K₂CuAs (Cmcm, No. 63), Cu vacancy (V_Cu) diffusion, ion charge: 1, path: the easiest that leads in all three directions by r2SCAN+rVV10 on a learned potential's paths => 3D migration barrier 2.76 eV
EuCo2Al9 (P6/mmm), Al migration by the interstitial mechanism, path: the easiest that leads in all three directions by r2SCAN on a learned potential's paths => 3D migration barrier 1.06 eV
Ru7B3 (P63mc), Ru migration by the interstitial mechanism, path: the easiest that leads in all three directions by r2SCAN on a learned potential's paths => 3D migration barrier 1.49 eV
tungsten semicarbide (P3̄1m, No. 162), W vacancy (V_W) diffusion, path: the easiest that leads in all three directions by r2SCAN on a learned potential's paths => 3D migration barrier 3.18 eV
SrRu₂O₆ (P3̄1m, No. 162), Sr vacancy (V_Sr) diffusion, ion charge: 2, path: the easiest that leads in all three directions by r2SCAN on a learned potential's paths => 3D migration barrier 3.32 eV
CoNiSi₄ (P4/mmm, No. 123), Si hopping between interstitial positions, path: the easiest that leads in all three directions by r2SCAN on a learned potential's paths => 3D migration barrier 1.43 eV
Ca₆AuIn₂ (P4₂/mnm, No. 136), Ca hopping between interstitial positions, path: the easiest that leads in all three directions by r2SCAN on a learned potential's paths => 3D migration barrier 0.20 eV
MgP4 (P21/c), Mg migration by the interstitial mechanism, charge: 2, path: the easiest that leads in all three directions by r2SCAN on a learned potential's paths => 3D migration barrier 1.20 eV